| crystal | system | method | remark | log10 of the uptake rate on TiSi2(001) over that on HfO2 (250 °C) | log10 of the uptake rate on TiSi2(001) over that on HfO2 (400 °C) |
|---|---|---|---|---|---|
| bare C54-TiSi2(001) versus amorphous HfO2 with 6.7 OH per nm² | initial uptake of MoO2Cl2 after the inhibitor 3-hexyne (100 Pa; a full layer wherever it stays), precursor at 10 Pa | transition-state theory on r2SCAN+rVV10 (no better than guessing on published processes) | this method missed its lab check on sticking probabilities; first steps on ideal surfaces, not a film's selectivity; one patch of a glass that a learned potential made; the slab has a lower form; this approach missed its lab check on selectivity; uptake on TiSi2(001) may be too high | 0.0 | 0.0 |